DFT results

r²SCAN+rVV10 and r²SCAN predicts that Al₅CuTe₈ (space group C2, monoclinic) has an elastic constant (C44) of 30.7 GPa, an elastic constant (C55) of 14.4 GPa, an elastic constant (C66) of 30.8 GPa, an elastic constant (C15) of -0.3 GPa, an elastic constant (C25) of 0.0 GPa and an elastic constant (C35) of 0.1 GPa.
r2SCAN meta-GGA predicts that InScY₂S₆ (space group R3, rhombohedral) has an elastic constant (C11) of 120 GPa, an elastic constant (C12) of 69.5 GPa, an elastic constant (C13) of 55.7 GPa, an elastic constant (C33) of 103 GPa, an elastic constant (C44) of 27.6 GPa and an elastic constant (C14) of 0.6 GPa.
r2SCAN meta-GGA predicts that V₂TiBi₆O₁₆ (space group C2, monoclinic) has an elastic constant (C46) of 4.5 GPa.
r2SCAN meta-GGA gives Lu(CH₃ON)₂(HCO₂)₃ (space group C2, monoclinic) an elastic constant (C11) of 81.6 GPa, an elastic constant (C12) of 33.4 GPa, an elastic constant (C13) of 31.1 GPa, an elastic constant (C22) of 47.0 GPa, an elastic constant (C23) of 27.3 GPa and an elastic constant (C33) of 70.4 GPa.
r²SCAN+rVV10 and r²SCAN predicts that defect chalcopyrite zinc indium selenide has an elastic constant (C11) of 53.5 GPa, an elastic constant (C12) of 32.9 GPa, an elastic constant (C13) of 29.8 GPa, an elastic constant (C33) of 54.7 GPa, an elastic constant (C44) of 27.7 GPa and an elastic constant (C66) of 31.8 GPa.
r²SCAN+rVV10 and r²SCAN predicts that AlGaS₃ (space group Cmc2₁, orthorhombic) has an elastic constant (C44) of 7.3 GPa, an elastic constant (C55) of 45.6 GPa and an elastic constant (C66) of 16.8 GPa.
r²SCAN+rVV10 and r²SCAN predicts that BaSnS2 (space group Pm) has an elastic constant (C11) of 63.5 GPa, an elastic constant (C12) of 37.4 GPa, an elastic constant (C13) of 22.5 GPa, an elastic constant (C22) of 72.8 GPa, an elastic constant (C23) of 30.8 GPa and an elastic constant (C33) of 79.1 GPa.
r²SCAN+U and HSE06 gives MoCrLaCaO₆ (space group Pc, monoclinic) an elastic constant (C11) of 285 GPa, an elastic constant (C12) of 167 GPa, an elastic constant (C13) of 115 GPa, an elastic constant (C22) of 273 GPa, an elastic constant (C23) of 107 GPa and an elastic constant (C33) of 342 GPa.